Calculated properties

Compound; Symmetry; Theory; Remark; Formation energy referenced to the Cmc21 phases of MgHg2S3 and BeHg2S3 [meV/atom]
MgBeHg4S6; No. 8; DFT-LDA; doubtful: it includes the strain energy of another functional's geometry; 6.085